Computed values

formula; symmetry; case; theory; result
SrLaFe; #63; -; r2SCAN; net magnetic moment 0.62 μB/atom
21R-SiC; #160; +3.6% strain along the [1-100] axis, no transverse cell relaxation; r2SCAN; "mean distance to the nearest neighbour 1.896 Å; shortest distance from Si to its first shell of neighbours 1.894 Å; longest distance from Si to its first shell of neighbours 1.933 Å"
1T-VTe2; -; +6.75% shear deformation between [1-100] and [11-20]; LDA; net magnetic moment 0.26 μB/atom
Sc2N; #186; -; PET-MAD-S 1.6 (machine-learned potential); "elastic constant C44 29.51 GPa; Poisson's ratio (Hill average) 0.234; longitudinal speed of sound in a polycrystal 6.850 km/s; transverse speed of sound in a polycrystal 4.034 km/s; elastic Debye temperature 529.5 K"